DFT results

Crystal, Symmetry, Case, Functional, Remark, Defect formation energy [eV]
ordered Hf0.2Zr0.8Se2, "C2/m, #12", "neutral point defect V_Se (site 3 of 5), 30-atom cell, chemical potentials of the pure elements", optB88-vdW, doubtful: it includes the strain energy of another functional's geometry, 3.19
Rh2PtIn, I4/mmm, "neutral In-on-Pt antisite, 32-atom cell, from the pure elements", PET-MAD-S 1.6 (machine-learned potential), -, -0.48
Sc7P3, "P6_3mc, #186", "neutral point defect V_Sc (site 1 of 3), in the scandium-rich limit, using a cell of 40 atoms", HSE06, doubtful: it includes the strain energy of another functional's geometry, 2.74
U2Ni12P7, "P-6, #174", "neutral point defect V_P (7-fold site), 42-atom cell, chemical potentials of the pure elements", PET-OMat-S (machine-learned potential), -, 2.90
Ti4CuAl5, "P3m1, #156", "neutral point defect V_Al (site 5 of 5), 40-atom cell, chemical potentials of the pure elements", HSE06, doubtful: it includes the strain energy of another functional's geometry, 2.84
Hf3ZrN, "Pm-3m, #221", "neutral point defect Zr_Hf, 35-atom cell, chemical potentials of the pure elements", r2SCAN, -, -0.06
Ti2Ge, "P4/nmm, #129", "neutral point defect V_Ti (8-fold site), in the titanium-rich limit, using a cell of 24 atoms", HSE06, doubtful: it includes the strain energy of another functional's geometry, 1.41
La2Ru2Al, "Immm, #71", "neutral point defect V_Ru, 35-atom cell, chemical potentials of the pure elements", PET-OMAD-S (machine-learned potential), -, 0.27
Ni5Ga6, "C2/m, #12", "neutral point defect O_i, in the nickel-rich limit, using a cell of 33 atoms", GAM, doubtful: it includes the strain energy of another functional's geometry, 0.30
MgScHfFe, "P4mm, #99", "neutral point defect Hf_i, 32-atom cell, chemical potentials of the pure elements", PET-OMat-S (machine-learned potential), doubtful: a label or description may not fit the structure that was computed, 2.89
IrB3, "P-6m2, #187", "neutral point defect V_B (6-fold site), in the iridium-rich limit, using a cell of 72 atoms", vdW-DF-cx, doubtful: it includes the strain energy of another functional's geometry, 0.28
TiMoSeTe3, P-1, "neutral Se vacancy, 24-atom cell, from the pure elements", LDA, doubtful: it includes the strain energy of another functional's geometry, 2.42